Computed values

* PbZrHf (P4/nmm): MACE-MPA-0 (machine-learned potential) shear modulus (Hill average) 25.64 GPa, Young's modulus (Hill average) 70.86 GPa, elastic constant C11 111.2 GPa, elastic constant C12 96.75 GPa, elastic constant C13 79.93 GPa, elastic constant C33 171.6 GPa